Cd impurity in intermetallic Ni2Al3 in P-3m1 (rich limits from the elemental reference phases or the onset of spontaneous vacancy formation, neglecting secondary compound phases) was studied in PBEsol on r2SCAN geometries (remark: the same calculation in r2SCAN missed its lab check; this route is in doubt), where its Q (V_Ni mechanism, equilibrium, Ni-rich, from the most stable site) equals 6.43 eV, its equilibrium activation energy for diffusion by the Al vacancy mechanism, relative to its most stable site (Ni-rich limit) equals 2.69 eV, its equilibrium activation energy for diffusion by the Ni vacancy mechanism, relative to its most stable site (Al-rich limit) equals 2.72 eV and its Q (V_Al mechanism, equilibrium, Al-rich, from the most stable site) equals 4.16 eV.
Within PBEsol on r2SCAN geometries, Pd impurity in trinickel silicide (Ni3Si) in Pm-3m (rich limits from the elemental reference phases or the onset of spontaneous vacancy formation, neglecting secondary compound phases) (remark: the same calculation in r2SCAN missed its lab check; this route is in doubt) is found to have a Q (V_Ni mechanism, equilibrium, Ni-rich, from the most stable site) of 2.75 eV and an equilibrium activation energy for diffusion by the Ni vacancy mechanism, relative to its most stable site (Si-rich limit) of 2.04 eV.
Cu impurity in nickel disilicide (NiSi2) in Fm-3m (rich limits from the elemental reference phases or the onset of spontaneous vacancy formation, neglecting secondary compound phases) was studied in optB86b-vdW on r2SCAN geometries (remark: the same calculation in r2SCAN missed its lab check; this route is in doubt), where its Q (V_Ni mechanism, equilibrium, Ni-rich, from the most stable site) equals 7.71 eV and its equilibrium activation energy for diffusion by the Ni vacancy mechanism, relative to its most stable site (Si-rich limit) equals 5.25 eV.
Within optB86b-vdW on r2SCAN geometries, Cu impurity in dinickel silicide (Ni2Si) in Pnma (rich limits from the elemental reference phases or the onset of spontaneous vacancy formation, neglecting secondary compound phases) (remark: the same calculation in r2SCAN missed its lab check) is found to have a Q (V_Ni mechanism, equilibrium, Ni-rich, from the most stable site) of 3.36 eV and an equilibrium activation energy for diffusion by the Ni vacancy mechanism, relative to its most stable site (Si-rich limit) of 1.43 eV.